1. Y3LaAs4 (No. 65), point defect La_i⁰, 32 atoms per supercell: PBEsol density of states within about 0.4 eV of the Fermi level 0.236 states/eV per atom
2. Zn4Sc3Si2 (No. 189): r2SCAN density of states within about 0.4 eV of the Fermi level 0.332 states/eV per atom, shear modulus (Hill average) 78.19 GPa, Young's modulus (Hill average) 186.9 GPa, elastic constant C11 192.3 GPa, elastic constant C12 46.45 GPa, elastic constant C13 64.12 GPa
3. W3NbSe7Te (No. 156), point defect P_Se (site 4 of 7), 1/21 substitution: rVV10 density of states within about 0.4 eV of the Fermi level 0.304 states/eV per atom
4. Cr3Ta4 (No. 65), point defect W_Ta (15-fold site), 1/16 substitution: r2SCAN+SOC density of states within about 0.4 eV of the Fermi level 0.790 states/eV per atom
5. GaFe8Hf3 (No. 8), point defect v_Hf⁰ (next to 12 Fe, 3 Ga and 1 Hf), 36 atoms per supercell: PBEsol density of states within about 0.4 eV of the Fermi level 0.928 states/eV per atom, spin polarisation near the Fermi level -5.98 %, net spin moment of the cell 35.65 μB, largest spin moment on one atom 1.822 μB
6. PdMgSrSi2 (No. 119): HSEsol density of states within about 0.4 eV of the Fermi level 0.274 states/eV per atom
7. WAlO4 (No. 65), substitutional bromine impurity at the tungsten site, sublattice concentration 1/4: HISS (remark: doubtful: the cell isn't fully relaxed) density of states within about 0.4 eV of the Fermi level 0.158 states/eV per atom
8. Au2Ti (No. 139), point defect Sc_Ti, 1/9 substitution: PBEsol density of states within about 0.4 eV of the Fermi level 0.629 states/eV per atom, spin polarisation near the Fermi level 17.24 %, net spin moment of the cell 1.999 μB, largest spin moment on one atom 0.214 μB
9. ordered PtS0.2Se0.8Te (No. 156), point defect Cu_i⁰, 45 atoms per supercell: r2SCAN density of states within about 0.4 eV of the Fermi level 0.364 states/eV per atom
10. Ag5La (No. 216), point defect Ag_La⁰, 24 atoms per supercell: LDA density of states within about 0.4 eV of the Fermi level 0.423 states/eV per atom
11. Ba2Ru3O10 (P-1): HSE06 density of states within about 0.4 eV of the Fermi level 0.321 states/eV per atom
12. Ge5Si2C (No. 8), point defect Li_i⁰, 32 atoms per supercell: GFN1-xTB (tight binding) density of states within about 0.4 eV of the Fermi level 0.166 states/eV per atom
13. CuMgBaSe3 (No. 63), point defect S_Se (4-fold site), 1/18 substitution: r2SCAN density of states within about 0.4 eV of the Fermi level 0.641 states/eV per atom
14. Ta2Mo2S3Se5 (P3m1), neutral Se vacancy (site 1 of 5), 48-atom cell: r2SCAN+rVV10 density of states within about 0.4 eV of the Fermi level 0.402 states/eV per atom
15. Cs2CoF6 (Fm-3m), Ni substituting for Co, 1 in 4: PBEsol density of states within about 0.4 eV of the Fermi level 0.363 states/eV per atom, spin polarisation near the Fermi level -92.83 %, net spin moment of the cell 3 μB, largest spin moment on one atom 0.792 μB
16. Ru7Rh (P-6m2): WC density of states within about 0.4 eV of the Fermi level 0.866 states/eV per atom